Computed values

HSE06 gives Zn3Se2S (space group Cc) an enthalpy of formation of -0.90 eV atom⁻¹.

HSE06 gives MgHg2CdTe4 (space group I-42m) an enthalpy of formation of -0.54 eV atom⁻¹.

PBEsol gives Ti2ZnIn (space group P4/mmm) an enthalpy of formation of -0.21 eV atom⁻¹.

r2SCAN predicts that PbNb5Se8 (space group C2/m) has an enthalpy of formation of -0.90 eV atom⁻¹.